DFT results

chalcopyrite CuGaS2 [I-42d, #122], (110) slab, 7.6 Å thick film | DFT (PBE) | valence band maximum below the vacuum level 5.3 eV
ZnSiO3 [C2/m], (100) surface, 5.9 Å film | PBEsol+D3(BJ) | valence band maximum below the vacuum level 6.9 eV